Computed values

[PET-OMat-S (machine-learned potential)] Mo2S2SeTe (space group P3m1), neutral molybdenum antisite on the selenium site, relative to the pure elements, supercell of 24 atoms (remark: doubtful: it includes the strain energy of another functional's geometry): ΔE_f = 4.61 eV
[MACE-MPA-0 (machine-learned potential)] PdPtTe2 (space group R3m), neutral palladium antisite on the platinum site, relative to the pure elements, supercell of 28 atoms (remark: doubtful: it includes the strain energy of another functional's geometry): ΔE_f = 0.13 eV
[SevenNet-0 (machine-learned potential)] Mg2SnSiO6 (space group R3), neutral magnesium antisite on the tin site, relative to the pure elements, supercell of 40 atoms: ΔE_f = 0.67 eV
[LDA] Sc2GaAlO6 (space group Cm), neutral oxygen monovacancy (next to 2 Al and 1 Sc), relative to the pure elements, supercell of 30 atoms (remark: doubtful: it includes the strain energy of another functional's geometry): ΔE_f = 6.18 eV